Computed values

According to DFT-PBEsol, P at the (11-24)[1-100] symmetric tilt grain boundary in hcp Ru (one solute atom per 0.65 nm²) (remark: the same calculation in r2SCAN missed its lab check) has a min E_seg vs. substitutional solute in bulk Ru (E_seg < 0: segregation favored) of -2.22 eV.